intermediate minimum on the potential energy surface for the gas-phase ligand exchange HfF4 + TiCl4 → HfClF3 + TiCl3F, singlet, both breaking and forming bonds present by ωB97X-D3(BJ) → entropy relative to the separated reactants at 298 K and 1 bar -142.3 J/(mol K), Hirshfeld charge of the first reactant fragment -0.07 e
reactant complex for gas-phase oxidative addition of SiH4 to IrCl3 to give IrH(SiH3)Cl3, S = 1 by ωB97X-D3(BJ) → entropy relative to the separated reactants at 298 K and 1 bar -104.5 J/(mol K), Hirshfeld charge of the first reactant fragment 0.05 e, sum of atomic spin populations over the first reactant 2.00
reactant complex of the gas-phase ligand exchange Al(CH3CH(CH3)O)(CH3)2 + AlCl3 → Al(CH3)2Cl + Al(CH3CH(CH3)O)Cl2, singlet spin state by ωB97X-D3(BJ) → entropy relative to the separated reactants at 298 K and 1 bar -201.6 J/(mol K), bond length d_Al–Al of the additional intermolecular bond between the reactants 2.78 Å, Mayer BO of the additional intermolecular Al-Al bond between the reactants 0.15, C–Al bond length (additional bond between the reactants) 2.04 Å, Mayer bond index of the additional C–Al bond joining the two reactants 0.75, Hirshfeld charge of the first reactant fragment 0.09 e
entrance-channel complex of the gas-phase ScCl3 + SiH2I2 → ScCl2I + SiH2ClI exchange reaction, singlet spin state by ωB97X-D3(BJ) → entropy relative to the separated reactants at 298 K and 1 bar -154.5 J/(mol K), Hirshfeld charge of the first reactant fragment -0.32 e
entrance-channel complex of the gas-phase Ir(CH2CHCH2)(CO)3 + AlH3 → IrH(CO)3 + AlH2(CH2CHCH2) exchange reaction, singlet spin state by ωB97X-D3(BJ) → entropy relative to the separated reactants at 298 K and 1 bar -157.5 J/(mol K), Ir–Al bond length (additional bond between the reactants) 2.76 Å, Mayer bond index of the additional Ir–Al bond joining the two reactants 0.25, Hirshfeld charge of the first reactant fragment 0.40 e
the reactant complex of the gas-phase abstraction MoOCl3 + CH3 → MoOCl2 + CH3Cl, triplet by ωB97X-D3(BJ) → entropy relative to the separated reactants at 298 K and 1 bar -144.3 J/(mol K), Mo–C bond length (additional bond between the reactants) 2.64 Å, Mayer bond index of the additional Mo–C bond joining the two reactants 0.40, Hirshfeld charge of the first reactant fragment -0.15 e, sum of atomic spin populations over the first reactant 1.24
intermediate minimum on the potential energy surface for the gas-phase ligand exchange MoF5 + BH3 → MoHF4 + BH2F, doublet, with both the old and the new bonds by ωB97X-D3(BJ) (ωB97X-V for some structures) → entropy relative to the separated reactants at 298 K and 1 bar -154.3 J/(mol K)
precomplex for the vapor-phase addition of Al(CH3)3 to cyclic OSiH2OSiH2 forming Al(OSiH2OSiH2CH3)(CH3)2, singlet; second reactant: a molecular model of a siloxane ring of two Si; surface modeled: silica by ωB97X-D3(BJ) → entropy relative to the separated reactants at 298 K and 1 bar -146.3 J/(mol K), Hirshfeld charge of the first reactant fragment -0.24 e
product complex (PC) for the ligand exchange Al(CH3)2Cl(g) + AlH3(g) → AlH(CH3)Cl(g) + AlH2(CH3)(g), singlet spin state by ωB97X-D3(BJ) → entropy relative to the separated reactants at 298 K and 1 bar -154.7 J/(mol K), bond length d_Al–Al of the additional intermolecular bond between the reactants 2.58 Å, Mayer BO of the additional intermolecular Al-Al bond between the reactants 0.34, Al–H bond length (additional bond between the reactants) 1.72 Å, Mayer bond index of the additional Al–H bond joining the two reactants 0.48, Hirshfeld charge of the first reactant fragment -0.07 e
product complex of the gas-phase reaction Si(CH3)2(N(CH3)2)2 + cyclo[NHSiH2NHSiH2] → Si(CH3)2(N(CH3)2)(cyclo[NSiH2NHSiH2]) + HN(CH3)2, singlet; second reactant: a molecular model of a silazane ring of two Si; surface modeled: silicon nitride by ωB97X-D3(BJ) (remark: a structure keeps a stray imaginary mode) → entropy relative to the separated reactants at 298 K and 1 bar -190.4 J/(mol K)
complex between the products MoO(NH2)F3 and SiF(NH2)3 of the gas-phase reaction of MoOF4 with Si(NH2)4, singlet; second reactant: a molecular model of an amino group; surface modeled: silicon nitride by ωB97X-D3(BJ) → entropy relative to the separated reactants at 298 K and 1 bar -158.1 J/(mol K), Mo–N bond length (additional bond between the reactants) 2.48 Å, Mayer bond index of the additional Mo–N bond joining the two reactants 0.37, Hirshfeld charge of the first reactant fragment -0.32 e
reactant complex of the gas-phase abstraction Ru(C6H6)(chd) + H → Ru(cyclo[CH2CHCHCHCHCH])(C6H6) + H2, doublet; chd: 1,3-cyclohexadiene by ωB97X-D3(BJ) → entropy relative to the separated reactants at 298 K and 1 bar -89.3 J/(mol K), Ru–H bond length (additional bond between the reactants) 1.61 Å, Mayer bond index of the additional Ru–H bond joining the two reactants 0.88, Hirshfeld charge of the first reactant fragment 0.13 e, sum of atomic spin populations over the first reactant 0.97
product complex of the gas-phase reaction Ru(cyclo[CHCHCHCHN])(EtCp) + SiH(NH2)3 → RuH(EtCp) + Si(NH2)3(cyclo[NCHCHCHCH]), singlet; second reactant: a molecular model of a hydride on nitride; surface modeled: silicon nitride by ωB97X-D3(BJ) → entropy relative to the separated reactants at 298 K and 1 bar -194.6 J/(mol K), Ru–N bond length (additional bond between the reactants) 2.20 Å, Mayer bond index of the additional Ru–N bond joining the two reactants 0.38, Hirshfeld charge of the first reactant fragment -0.19 e
product complex (PC) for the ligand exchange Nb(CH3)3Cl2(g) + AlH3(g) → NbH(CH3)2Cl2(g) + AlH2(CH3)(g), singlet spin state by ωB97X-D3(BJ) → entropy relative to the separated reactants at 298 K and 1 bar -146.1 J/(mol K), Nb–Al bond length (additional bond between the reactants) 2.95 Å, Mayer bond index of the additional Nb–Al bond joining the two reactants 0.33, Nb–H bond length (additional bond between the reactants) 1.81 Å, Mayer bond index of the additional Nb–H bond joining the two reactants 0.58, Cl–Al bond length (additional bond between the reactants) 2.25 Å
the reactant complex of the gas-phase abstraction InCl3 + SiCl3 → InCl2 + SiCl4, doublet by ωB97X-D3(BJ) → entropy relative to the separated reactants at 298 K and 1 bar -148.3 J/(mol K), In–Cl bond length (additional bond between the reactants) 2.66 Å, Mayer bond index of the additional In–Cl bond joining the two reactants 0.32, Hirshfeld charge of the first reactant fragment -0.16 e, sum of atomic spin populations over the first reactant 0.08
entrance-channel complex of the gas-phase Ni(CH2CHCH2)2 + Al(CH3)3 → Ni(CH2CHCH2)(CH3) + Al(CH2CHCH2)(CH3)2 exchange reaction, singlet spin state by ωB97X-D3(BJ) → entropy relative to the separated reactants at 298 K and 1 bar -173.0 J/(mol K), Ni–Al bond length (additional bond between the reactants) 2.71 Å, Mayer bond index of the additional Ni–Al bond joining the two reactants 0.16, Hirshfeld charge of the first reactant fragment 0.17 e
the product complex of the gas-phase reaction Si(CH3)3(N(CH3)2) + B(OH)(OSiH3)2 → Si(CH3)3(OB(OSiH3)2) + HN(CH3)2, singlet; second reactant: a molecular model of boron's hydroxyl; surface modeled: silica by ωB97X-D3(BJ) → entropy relative to the separated reactants at 298 K and 1 bar -210.3 J/(mol K), N–B bond length (additional bond between the reactants) 1.68 Å, Mayer bond index of the additional N–B bond joining the two reactants 0.73, Hirshfeld charge of the first reactant fragment 0.42 e
precursor complex for the gas-phase HfCl4 + SiF2 → Hf(SiClF2)Cl3 insertion, singlet spin state by ωB97X-D3(BJ) → entropy relative to the separated reactants at 298 K and 1 bar -145.5 J/(mol K), Hf–F bond length (additional bond between the reactants) 2.22 Å, Mayer bond index of the additional Hf–F bond joining the two reactants 0.32, Hirshfeld charge of the first reactant fragment 0.01 e
Al(CH3)3···SiH(OSiH3)3 reactant complex on the gas-phase pathway to AlH(CH3)2 + Si(CH3)(OSiH3)3, singlet; second reactant: a molecular model of a hydride; surface modeled: silica by ωB97X-D3(BJ) → entropy relative to the separated reactants at 298 K and 1 bar -187.9 J/(mol K), Al–O bond length (additional bond between the reactants) 2.03 Å, Mayer bond index of the additional Al–O bond joining the two reactants 0.36, Hirshfeld charge of the first reactant fragment -0.22 e
product complex (PC) for the ligand exchange BBr3(g) + Al(CH3)3(g) → BBr2CH3(g) + Al(CH3)2Br(g), singlet spin state by ωB97X-D3(BJ) → entropy relative to the separated reactants at 298 K and 1 bar -176.0 J/(mol K), B–H bond length (additional bond between the reactants) 2.24 Å, Mayer bond index of the additional B–H bond joining the two reactants 0.12, Br–Al bond length (additional bond between the reactants) 2.46 Å, Mayer bond index of the additional Br–Al bond joining the two reactants 0.62, Hirshfeld charge of the first reactant fragment -0.01 e
intermediate in the mechanism of Rh(SiHCl2)(PF3)2 + HCl formation from RhCl(PF3)2 + SiH2Cl2 by vapor-phase silylation, singlet state, reacting bonds present: old Rh–Cl and new Rh–Si only by ωB97X-D3(BJ) → entropy relative to the separated reactants at 298 K and 1 bar -167.0 J/(mol K), Rh–H bond length (additional bond between the reactants) 1.57 Å, Mayer bond index of the additional Rh–H bond joining the two reactants 0.73, Hirshfeld charge of the first reactant fragment 0.12 e
prereaction complex for gas-phase formation of Al(CH3O)Cl2 and HCl from AlCl3 and CH3OH by protonolysis, singlet spin state by ωB97X-D3(BJ) → entropy relative to the separated reactants at 298 K and 1 bar -144.0 J/(mol K), Hirshfeld charge of the first reactant fragment -0.33 e
product complex of the gas-phase protolysis Ti(N(CH3)2)4 + HCOOH → Ti(N(CH3)2)3(HCOO) + HN(CH3)2, singlet spin state by ωB97X-D3(BJ) → entropy relative to the separated reactants at 298 K and 1 bar -196.4 J/(mol K), Hirshfeld charge of the first reactant fragment 0.14 e
intermediate in the gas-phase oxidative addition of SiH4 to Ni(CO)3 to give NiH(SiH3)(CO)3, singlet, both breaking and forming bonds present by ωB97X-D3(BJ) → entropy relative to the separated reactants at 298 K and 1 bar -117.2 J/(mol K), Hirshfeld charge of the first reactant fragment -0.02 e
an intermediate of the gas-phase ligand exchange B(CH3)3 + Zn(C2H5)2 → B(CH2CH3)(CH3)2 + Zn(C2H5)(CH3), singlet, with both the old and the new bonds by ωB97X-D3(BJ) → entropy relative to the separated reactants at 298 K and 1 bar -197.9 J/(mol K), H–Zn bond length (additional bond between the reactants) 2.09 Å, Mayer bond index of the additional H–Zn bond joining the two reactants 0.12, B–Zn bond length (additional bond between the reactants) 2.12 Å, Mayer bond index of the additional B–Zn bond joining the two reactants 0.16, C–Zn bond length (additional bond between the reactants) 2.32 Å
intermediate of the gas-phase ligand exchange Cu(iPr-amd) + AlH(CH3)2 → CuH + Al(iPr-amd)(CH3)2, singlet, with both the old and the new bonds; iPr-amd: N,N'-diisopropylacetamidinate by ωB97X-D3(BJ) → entropy relative to the separated reactants at 298 K and 1 bar -208.9 J/(mol K), Cu–Al bond length (additional bond between the reactants) 2.41 Å, Mayer bond index of the additional Cu–Al bond joining the two reactants 0.40, Hirshfeld charge of the first reactant fragment 0.25 e
intermediate minimum on the potential energy surface for the gas-phase ligand exchange ZrCl4 + Al(C2H5)3 → Zr(C2H5)Cl3 + Al(C2H5)2Cl, singlet, both breaking and forming bonds present by ωB97X-D3(BJ) → entropy relative to the separated reactants at 298 K and 1 bar -194.4 J/(mol K), Zr–Al bond length (additional bond between the reactants) 2.74 Å, Mayer bond index of the additional Zr–Al bond joining the two reactants 0.18, Zr–C bond length (additional bond between the reactants) 2.60 Å, Mayer bond index of the additional Zr–C bond joining the two reactants 0.38, Hirshfeld charge of the first reactant fragment -0.15 e
product complex (PC) for the ligand exchange Al(CH3)2Cl(g) + Si2H6(g) → AlH(CH3)2(g) + SiH3SiH2Cl(g), singlet spin state by ωB97X-D3(BJ) → entropy relative to the separated reactants at 298 K and 1 bar -156.5 J/(mol K), Hirshfeld charge of the first reactant fragment 0.00 e
product complex (PC) for the ligand exchange TaF5(g) + AlH(CH3)2(g) → TaHF4(g) + Al(CH3)2F(g), singlet spin state by ωB97X-D3(BJ) → entropy relative to the separated reactants at 298 K and 1 bar -173.3 J/(mol K), F–Al bond length (additional bond between the reactants) 1.84 Å, Mayer bond index of the additional F–Al bond joining the two reactants 0.55, Hirshfeld charge of the first reactant fragment -0.08 e
intermediate in the gas-phase oxidative addition of HI to Ni(PF3)3 to give NiHI(PF3)3, singlet, both breaking and forming bonds present by ωB97X-D3(BJ) → entropy relative to the separated reactants at 298 K and 1 bar -145.8 J/(mol K), Hirshfeld charge of the first reactant fragment 0.02 e
product complex of the gas-phase ligand exchange Ti(CH3)2Cp2 + AlH3 → TiH(CH3)Cp2 + AlH2(CH3), singlet spin state by ωB97X-D3(BJ) → entropy relative to the separated reactants at 298 K and 1 bar -133.9 J/(mol K), Ti–Al bond length (additional bond between the reactants) 3.31 Å, Mayer bond index of the additional Ti–Al bond joining the two reactants 0.22, Hirshfeld charge of the first reactant fragment 0.19 e
intermediate of the gas-phase oxidative addition Ru(C2H5)Cp(CO) + CH4 → RuH(C2H5)(CH3)Cp(CO), singlet, both breaking and forming bonds present by ωB97X-D3(BJ) → entropy relative to the separated reactants at 298 K and 1 bar -118.2 J/(mol K), Hirshfeld charge of the first reactant fragment -0.05 e